Computed values

[PET-OMat-S (machine-learned potential)] Sc₆Sb₃AsSe₂(010) surface (space group C2/m, no. 12), 5.9-Å-thick slab: specific surface energy = 0.91 J/m2
[DFT (r2SCAN)] Al₂Ga₂P₃Sb (space group C2, no. 5), neutral P_Al, supercell of 32 atoms: mean outward NN displacement Δr around the defect = 0.041 Å, greatest distance moved by any host atom = 0.188 Å
[hybrid DFT (HSE06)] Al₂B₂P₃Sb(11-20) surface (space group R3m, no. 160), 9.1-Å-thick slab: VBM depth below vacuum = 5.39 eV
[DFT (PBEsol)] Mg4Pd5Cu (space group P4/mmm), Au substituting for Pd (next to 4 Cu, 4 Mg and 6 Pd), 1 in 20: energy of substitution = 0.19 eV